{"compound": "ferrous selenide", "space_group": "P63/mmc", "method": "PBEsol", "mean density of states in a window of roughly ±0.2 eV centred on EF [states/eV per atom]": 1.057, "mean Fermi velocity ⟨vF⟩ [10⁵ m/s]": 2.844, "spin polarisation near the Fermi level [%]": -37.35, "maximum site-projected spin moment [μ_B]": 1.799}
{"compound": "Au2P", "space_group": "Fd-3m", "method": "PBE", "mean density of states in a window of roughly ±0.2 eV centred on EF [states/eV per atom]": 0.283}
{"compound": "Sn4C3Ge", "space_group": "R3m", "method": "r²SCAN+rVV10", "mean density of states in a window of roughly ±0.2 eV centred on EF [states/eV per atom]": 0.140}
{"compound": "HfNb3N4", "space_group": "P-6m2", "system": "-2.25% equibiaxial strain in (10-10)", "method": "PBE", "mean density of states in a window of roughly ±0.2 eV centred on EF [states/eV per atom]": 0.203}
{"compound": "LiY2Al", "space_group": "Fm-3m", "method": "r2SCAN", "mean density of states in a window of roughly ±0.2 eV centred on EF [states/eV per atom]": 0.695, "mean Fermi velocity ⟨vF⟩ [10⁵ m/s]": 2.394}
{"compound": "rhombohedral double perovskite Ba2LaIrO6", "system": "+2.4% equibiaxial strain in (0001)", "method": "PW91", "mean density of states in a window of roughly ±0.2 eV centred on EF [states/eV per atom]": 0.378, "spin polarisation near the Fermi level [%]": -89.87, "maximum site-projected spin moment [μ_B]": 1.007}
{"compound": "Ni2InAs", "space_group": "Pmn21", "method": "PBE", "mean density of states in a window of roughly ±0.2 eV centred on EF [states/eV per atom]": 0.321}
{"compound": "Na6CSe", "space_group": "R-3m", "method": "AM05", "mean density of states in a window of roughly ±0.2 eV centred on EF [states/eV per atom]": 0.451}
{"compound": "Y2PdInPb4", "space_group": "P4/mmm", "method": "LAK", "mean density of states in a window of roughly ±0.2 eV centred on EF [states/eV per atom]": 0.460}
{"compound": "Au2CuIn", "space_group": "P4/mmm", "system": "+2% equibiaxial strain in (001)", "method": "PBE", "mean density of states in a window of roughly ±0.2 eV centred on EF [states/eV per atom]": 0.293, "mean Fermi velocity ⟨vF⟩ [10⁵ m/s]": 11.48, "E(ε) − E(0) [meV per atom]": 1.694, "mean in-plane stress (negative in compression) [GPa]": 0.968}
{"compound": "MnP-type platinum monosilicide", "system": "-1% strain applied along the [010] axis", "method": "revPBE", "mean density of states in a window of roughly ±0.2 eV centred on EF [states/eV per atom]": 0.239}
{"compound": "TaVSe5", "space_group": "I4mm", "system": "at 1.5 gigapascals", "method": "PW91", "mean density of states in a window of roughly ±0.2 eV centred on EF [states/eV per atom]": 0.551, "spin polarisation near the Fermi level [%]": 35.55, "maximum site-projected spin moment [μ_B]": 0.941}
{"compound": "face-centered tetragonal indium metal", "method": "PBEsol", "mean density of states in a window of roughly ±0.2 eV centred on EF [states/eV per atom]": 0.449, "mean Fermi velocity ⟨vF⟩ [10⁵ m/s]": 15.10, "stiffness matrix element C11 [GPa]": 52.82, "stiffness matrix element C12 [GPa]": 38.69, "stiffness matrix element C13 [GPa]": 42.18, "stiffness matrix element C33 [GPa]": 48.87, "measured": "C11 44.5 GPa (single crystal, 293 K), C12 39.5 GPa (single crystal, 293 K), C13 40.5 GPa (single crystal, 293 K), C33 45.15 GPa (bct, single crystal, 300 K)"}
{"compound": "zirconium(III) nitride", "space_group": "P63/mmc", "method": "PBE", "mean density of states in a window of roughly ±0.2 eV centred on EF [states/eV per atom]": 0.371}
{"compound": "TiVO4", "space_group": "Cmmm", "system": "with the lattice vectors of TiNbO4", "method": "SCAN", "mean density of states in a window of roughly ±0.2 eV centred on EF [states/eV per atom]": 0.257, "spin polarisation near the Fermi level [%]": 100, "maximum site-projected spin moment [μ_B]": 1.098}
{"compound": "ZrTaSi2", "space_group": "Pmm2", "method": "revPBE", "mean density of states in a window of roughly ±0.2 eV centred on EF [states/eV per atom]": 0.524, "mean Fermi velocity ⟨vF⟩ [10⁵ m/s]": 5.671}
{"compound": "Zr4CdAlC2", "space_group": "P-6m2", "system": "+0.75% biaxial strain in the (0001) plane", "method": "PBE", "mean density of states in a window of roughly ±0.2 eV centred on EF [states/eV per atom]": 0.591, "E(ε) − E(0) [meV per atom]": 1.439, "mean in-plane stress (negative in compression) [GPa]": 2.049}
{"compound": "PtVGeSi", "space_group": "Pm", "method": "r2SCAN", "mean density of states in a window of roughly ±0.2 eV centred on EF [states/eV per atom]": 0.549}
{"compound": "Ba2SbNbO6", "space_group": "P4/mmm", "method": "PBEsol", "remark": "doubtful", "mean density of states in a window of roughly ±0.2 eV centred on EF [states/eV per atom]": 0.179}
{"compound": "Pd4Pt2Si3", "space_group": "Amm2", "system": "with the lattice vectors of Pd4Ni2Si3", "method": "LDA", "mean density of states in a window of roughly ±0.2 eV centred on EF [states/eV per atom]": 0.170}
{"compound": "TiNbGe2", "space_group": "Cmmm", "method": "PBE+SOC", "mean density of states in a window of roughly ±0.2 eV centred on EF [states/eV per atom]": 0.546, "mean Fermi velocity ⟨vF⟩ [10⁵ m/s]": 4.070}
{"compound": "Pr3CdC", "space_group": "Pm-3m", "method": "PBE+D4+U", "mean density of states in a window of roughly ±0.2 eV centred on EF [states/eV per atom]": 0.938, "spin polarisation near the Fermi level [%]": 0.21, "maximum site-projected spin moment [μ_B]": 1.984}
{"compound": "Cs2CuF4", "space_group": "I4/mmm", "method": "PBE", "mean density of states in a window of roughly ±0.2 eV centred on EF [states/eV per atom]": 0.146, "spin polarisation near the Fermi level [%]": -98.85, "maximum site-projected spin moment [μ_B]": 0.710}
{"compound": "HfMoSe3Te", "space_group": "P3m1", "system": "+2% biaxial strain in the (0001) plane", "method": "rev-vdW-DF2", "mean density of states in a window of roughly ±0.2 eV centred on EF [states/eV per atom]": 0.345, "E(ε) − E(0) [meV per atom]": 6.652, "mean in-plane stress (negative in compression) [GPa]": 2.506}
{"compound": "AlB2N2P", "space_group": "P3m1", "method": "r²SCAN+D4", "mean density of states in a window of roughly ±0.2 eV centred on EF [states/eV per atom]": 0.118}
{"compound": "ZnSnN2", "space_group": "P-6m2", "system": "on the lattice of ZnGeN2", "method": "PBE+D3(BJ)", "mean density of states in a window of roughly ±0.2 eV centred on EF [states/eV per atom]": 0.226}
{"compound": "CuIn2", "space_group": "Amm2", "system": "at 1 gigapascals", "method": "LDA", "mean density of states in a window of roughly ±0.2 eV centred on EF [states/eV per atom]": 0.380}
{"compound": "Ti4CN3", "space_group": "R-3m", "method": "r2SCAN", "mean density of states in a window of roughly ±0.2 eV centred on EF [states/eV per atom]": 0.367}
{"compound": "CoNiGe4", "space_group": "R-3m", "method": "r2SCAN", "mean density of states in a window of roughly ±0.2 eV centred on EF [states/eV per atom]": 0.272}
{"compound": "Cd3GaN", "space_group": "Pm-3m", "method": "PBE", "mean density of states in a window of roughly ±0.2 eV centred on EF [states/eV per atom]": 0.616, "polycrystalline shear modulus in the Voigt-Reuss-Hill approximation [GPa]": 12.02, "E_Hill [GPa]": 33.85, "stiffness matrix element C11 [GPa]": 75.36, "stiffness matrix element C12 [GPa]": 54.48, "stiffness matrix element C44 [GPa]": 13.21}
{"compound": "Co2NiAl6", "space_group": "P-3m1", "method": "PBE", "mean density of states in a window of roughly ±0.2 eV centred on EF [states/eV per atom]": 0.592}
{"compound": "NbMoS3Se", "system": "2D form", "method": "GFN1-xTB (tight binding)", "mean density of states in a window of roughly ±0.2 eV centred on EF [states/eV per atom]": 0.791}